Calculated properties

| compound | space group | functional | real part of the refractive index | birefringence |
|---|---|---|---|---|
| tetragonal LiMgN | #129 | r2SCAN, of the electrons alone, at long wavelengths | 2.254 | 0.049 |
| PbCdS2 | R-3m | PBEsol, of the electrons alone, at long wavelengths | 3.582 | 0.171 |